Computed values

Q: What does HSE06 hybrid DFT give for Bi10Se3 [R-3m]?
A: The computed band gap is 0.0 eV.

Task: estimate the HSE06 hybrid DFT result for monoclinic KAlTe2 [C2/c, No. 15].
Answer: computed band gap 2.9 eV

Task: estimate the HSE06 hybrid DFT result for Ca2Bi2Te5 [P-3m1].
Answer: computed band gap 1.2 eV

Task: estimate the an optimally tuned hybrid with spin-orbit coupling result for triclinic ordered CuIn0.5Al0.5Se0.5S1.5 [P1, No. 1].
Answer: computed band gap 2.1 eV